Calculated properties

| Crystal | Symmetry | Functional | Result |
|---|---|---|---|
| Sr₆ScRu₂O₁₂ | C2/m, monoclinic | r2SCAN | principal component of the electric field gradient at the scandium site -2.14 ×10²¹ V/m²; asymmetry parameter of the electric field gradient at Sc 0.04; Sc quadrupolar coupling magnitude 11.4 MHz; Sc NQR frequency ν_NQR (highest line) 2.44 MHz; principal component of the electric field gradient at the ruthenium site 4.41 ×10²¹ V/m²; asymmetry parameter of the electric field gradient at Ru 0.81 |
| Ti₃Fe₈In | R3m, rhombohedral | r2SCAN | principal component of the electric field gradient at the indium site 1.23 ×10²¹ V/m²; asymmetry parameter of the electric field gradient at In 0.00; In quadrupolar coupling magnitude 23.0 MHz; In NQR frequency ν_NQR (highest line) 3.83 MHz |
| La₂ZrFe₉ | R3̄m, rhombohedral | r2SCAN | principal component of the electric field gradient at the lanthanum site -17.4 ×10²¹ V/m²; asymmetry parameter of the electric field gradient at La 0.00; La quadrupolar coupling magnitude 86.7 MHz; La NQR frequency ν_NQR (highest line) 18.6 MHz; principal component of the electric field gradient at the zirconium site 8.16 ×10²¹ V/m²; asymmetry parameter of the electric field gradient at Zr 0.00 |
| Ba₂Cd₃In | Cm, monoclinic | r2SCAN | principal component of the electric field gradient at the indium site 2.42 ×10²¹ V/m²; asymmetry parameter of the electric field gradient at In 0.31; In quadrupolar coupling magnitude 45.2 MHz; In NQR frequency ν_NQR (highest line) 7.47 MHz |
| MnV4O12 | P1 | r2SCAN+U | principal component of the electric field gradient at the manganese site 1.15 ×10²¹ V/m²; asymmetry parameter of the electric field gradient at Mn 0.51; Mn quadrupolar coupling magnitude 9.20 MHz; Mn NQR frequency ν_NQR (highest line) 2.64 MHz |
| TaPt₅Cu₂ | I4/mmm, tetragonal | r2SCAN | principal component of the electric field gradient at the tantalum site -7.78 ×10²¹ V/m²; asymmetry parameter of the electric field gradient at Ta 0.00; Ta quadrupolar coupling magnitude 596 MHz; Ta NQR frequency ν_NQR (highest line) 128 MHz; principal component of the electric field gradient at the copper site 0.16 ×10²¹ V/m²; asymmetry parameter of the electric field gradient at Cu 0.00 |
| SrZnAsH | P4/nmm, tetragonal | r2SCAN | principal component of the electric field gradient at the hydrogen site -0.019 ×10²¹ V/m²; asymmetry parameter of the electric field gradient at H 0.00; H quadrupolar coupling magnitude 0.0013 MHz; H NQR frequency ν_NQR (highest line) 0.001 MHz |
| Mg₅Au₄Al₄ | I4/m, tetragonal | r2SCAN | principal component of the electric field gradient at the aluminum site 1.64 ×10²¹ V/m²; asymmetry parameter of the electric field gradient at Al 0.24; Al quadrupolar coupling magnitude 5.83 MHz; Al NQR frequency ν_NQR (highest line) 1.73 MHz |
| Ca₂PuO₆ | Pnnm, orthorhombic | r2SCAN | principal component of the electric field gradient at the calcium site 1.23 ×10²¹ V/m²; asymmetry parameter of the electric field gradient at Ca 0.45; Ca quadrupolar coupling magnitude 1.21 MHz; Ca NQR frequency ν_NQR (highest line) 0.255 MHz |
| Gd2Sc2Ga2O | I4/mmm | r2SCAN | principal component of the electric field gradient at the gadolinium site 6.24 ×10²¹ V/m²; asymmetry parameter of the electric field gradient at Gd 0.00; Gd quadrupolar coupling magnitude 192 MHz; Gd NQR frequency ν_NQR (highest line) 95.8 MHz; principal component of the electric field gradient at the scandium site -2.50 ×10²¹ V/m²; asymmetry parameter of the electric field gradient at Sc 0.00 |
| Hf₂NbAl | P4/mmm, tetragonal | r2SCAN | principal component of the electric field gradient at the hafnium site -11.4 ×10²¹ V/m²; asymmetry parameter of the electric field gradient at Hf 0.64; Hf quadrupolar coupling magnitude 931 MHz; Hf NQR frequency ν_NQR (highest line) 191 MHz; principal component of the electric field gradient at the niobium site -2.48 ×10²¹ V/m²; asymmetry parameter of the electric field gradient at Nb 0.62 |
| Sc₄Cd₃Al | P4/mmm, tetragonal | r2SCAN | principal component of the electric field gradient at the aluminum site -0.58 ×10²¹ V/m²; asymmetry parameter of the electric field gradient at Al 0.00; Al quadrupolar coupling magnitude 2.04 MHz; Al NQR frequency ν_NQR (highest line) 0.613 MHz |
| C₁₆H₁₀ClCuN₅O | P1̄, triclinic | r2SCAN+rVV10 | principal component of the electric field gradient at the copper site 2.42 ×10²¹ V/m²; asymmetry parameter of the electric field gradient at Cu 0.99; Cu quadrupolar coupling magnitude 12.9 MHz; Cu NQR frequency ν_NQR (highest line) 7.41 MHz; principal component of the electric field gradient at the oxygen site 12.0 ×10²¹ V/m²; asymmetry parameter of the electric field gradient at O 0.58 |
| LaCoRuP₂ | I4̄m2, tetragonal | r2SCAN | principal component of the electric field gradient at the phosphorus site 0.88 ×10²¹ V/m²; asymmetry parameter of the electric field gradient at P 0.29 |
| FrSr(BH₄)₃ | P2₁2₁2, orthorhombic | r2SCAN | principal component of the electric field gradient at the francium site 7.03 ×10²¹ V/m²; asymmetry parameter of the electric field gradient at Fr 0.58; principal component of the electric field gradient at the strontium site 0.82 ×10²¹ V/m²; asymmetry parameter of the electric field gradient at Sr 0.35; Sr quadrupolar coupling magnitude 6.02 MHz; Sr NQR frequency ν_NQR (highest line) 0.993 MHz |
| ZrCo₆As₄ | P6̄m2, hexagonal | r2SCAN | principal component of the electric field gradient at the zirconium site -3.28 ×10²¹ V/m²; asymmetry parameter of the electric field gradient at Zr 0.13; Zr quadrupolar coupling magnitude 13.9 MHz; Zr NQR frequency ν_NQR (highest line) 4.17 MHz |
| Ba₂La₂CoW₂O₁₂ | R3̄m, rhombohedral | r2SCAN+U | principal component of the electric field gradient at the tungsten site 13.9 ×10²¹ V/m²; asymmetry parameter of the electric field gradient at W 0.00 |
| Tl₂MnZr₂Te₆ | C2/m, monoclinic | r2SCAN+rVV10 | principal component of the electric field gradient at the zirconium site -2.30 ×10²¹ V/m²; asymmetry parameter of the electric field gradient at Zr 0.23; Zr quadrupolar coupling magnitude 9.78 MHz; Zr NQR frequency ν_NQR (highest line) 2.91 MHz |
| C₁₄H₁₄OSe | P1̄, triclinic | r2SCAN+rVV10 | principal component of the electric field gradient at the oxygen site 15.2 ×10²¹ V/m²; asymmetry parameter of the electric field gradient at O 0.76; O quadrupolar coupling magnitude 9.38 MHz; O NQR frequency ν_NQR (highest line) 2.58 MHz; principal component of the electric field gradient at the selenium site -52.3 ×10²¹ V/m²; asymmetry parameter of the electric field gradient at Se 0.59 |
| Pt₂ZnAl₃ | Pmc2₁, orthorhombic | r2SCAN | principal component of the electric field gradient at the zinc site -3.39 ×10²¹ V/m²; asymmetry parameter of the electric field gradient at Zn 0.62; Zn quadrupolar coupling magnitude 9.99 MHz; Zn NQR frequency ν_NQR (highest line) 2.81 MHz |
| bismuth ferrite | R3̄c, rhombohedral | r2SCAN+U | principal component of the electric field gradient at the oxygen site 1.74 ×10²¹ V/m²; asymmetry parameter of the electric field gradient at O 0.46; O quadrupolar coupling magnitude 1.08 MHz; O NQR frequency ν_NQR (highest line) 0.312 MHz |
| Y₄SiAsS₂ | P2/m, monoclinic | r2SCAN | principal component of the electric field gradient at the silicon site -0.26 ×10²¹ V/m²; asymmetry parameter of the electric field gradient at Si 0.94; principal component of the electric field gradient at the arsenic site 1.89 ×10²¹ V/m²; asymmetry parameter of the electric field gradient at As 0.28; As quadrupolar coupling magnitude 14.2 MHz; As NQR frequency ν_NQR (highest line) 7.20 MHz |
| Zr₂VAlN | P4/mmm, tetragonal | r2SCAN | principal component of the electric field gradient at the zirconium site -11.2 ×10²¹ V/m²; asymmetry parameter of the electric field gradient at Zr 0.55; Zr quadrupolar coupling magnitude 47.7 MHz; Zr NQR frequency ν_NQR (highest line) 13.6 MHz; principal component of the electric field gradient at the vanadium site -10.8 ×10²¹ V/m²; asymmetry parameter of the electric field gradient at V 0.00 |
| Ba₃CaPt | Pm3̄m, cubic | r2SCAN | principal component of the electric field gradient at the barium site -7.91 ×10²¹ V/m²; asymmetry parameter of the electric field gradient at Ba 0.00; Ba quadrupolar coupling magnitude 45.1 MHz; Ba NQR frequency ν_NQR (highest line) 22.6 MHz; principal component of the electric field gradient at the calcium site 0.00 ×10²¹ V/m²; principal component of the electric field gradient at the platinum site 0.00 ×10²¹ V/m² |
| Cs₂NaAlBi₂ | Ibam, orthorhombic | r2SCAN+rVV10 | principal component of the electric field gradient at the cesium site -3.95 ×10²¹ V/m²; asymmetry parameter of the electric field gradient at Cs 0.01; Cs quadrupolar coupling magnitude 0.328 MHz; Cs NQR frequency ν_NQR (highest line) 0.070 MHz; principal component of the electric field gradient at the sodium site 0.91 ×10²¹ V/m²; asymmetry parameter of the electric field gradient at Na 0.08 |
| Sc₂Ni₃IrSn₄ | P4̄m2, tetragonal | r2SCAN | principal component of the electric field gradient at the scandium site 0.98 ×10²¹ V/m²; asymmetry parameter of the electric field gradient at Sc 0.43; Sc quadrupolar coupling magnitude 5.20 MHz; Sc NQR frequency ν_NQR (highest line) 1.09 MHz |
| HgZn(SeCN)4 | I-4 | r2SCAN | principal component of the electric field gradient at the nitrogen site -3.27 ×10²¹ V/m²; asymmetry parameter of the electric field gradient at N 0.50; N quadrupolar coupling magnitude 1.62 MHz; N NQR frequency ν_NQR (highest line) 1.42 MHz; principal component of the electric field gradient at the selenium site 53.2 ×10²¹ V/m²; asymmetry parameter of the electric field gradient at Se 0.65 |
| Rb₂KAlAs₂ | Ibam, orthorhombic | r2SCAN+rVV10 | principal component of the electric field gradient at the arsenic site -10.0 ×10²¹ V/m²; asymmetry parameter of the electric field gradient at As 0.02; As quadrupolar coupling magnitude 75.4 MHz; As NQR frequency ν_NQR (highest line) 37.7 MHz |
| Cs₃Ba₂NpSe₆ | C2/m, monoclinic | r2SCAN+rVV10 | principal component of the electric field gradient at the barium site 5.96 ×10²¹ V/m²; asymmetry parameter of the electric field gradient at Ba 0.20; Ba quadrupolar coupling magnitude 34.0 MHz; Ba NQR frequency ν_NQR (highest line) 17.1 MHz |
| Ba₂Zn₃Sn | Fmmm, orthorhombic | r2SCAN | principal component of the electric field gradient at the tin site -6.65 ×10²¹ V/m²; asymmetry parameter of the electric field gradient at Sn 0.17 |
| K₂NaFeH₆ | C2/c, monoclinic | r2SCAN | principal component of the electric field gradient at the sodium site 0.075 ×10²¹ V/m²; asymmetry parameter of the electric field gradient at Na 0.76; Na quadrupolar coupling magnitude 0.188 MHz; Na NQR frequency ν_NQR (highest line) 0.103 MHz; principal component of the electric field gradient at the iron site 11.9 ×10²¹ V/m²; asymmetry parameter of the electric field gradient at Fe 0.05 |
| Cs₂TlVI₆ | C2/m, monoclinic | r2SCAN+U+rVV10 | principal component of the electric field gradient at the cesium site -1.32 ×10²¹ V/m²; asymmetry parameter of the electric field gradient at Cs 0.98; Cs quadrupolar coupling magnitude 0.109 MHz; Cs NQR frequency ν_NQR (highest line) 0.021 MHz; principal component of the electric field gradient at the thallium site 2.22 ×10²¹ V/m²; asymmetry parameter of the electric field gradient at Tl 0.81 |